First-principles data

compound; symmetry; method; remark; net magnetic moment μ [μB/atom]
Li2Fe3Si3; P4/nmm; DFT (r2SCAN); the magnetic order is undecided; 0.00
BaZrP2; Pnma; DFT (r2SCAN); -; 0.00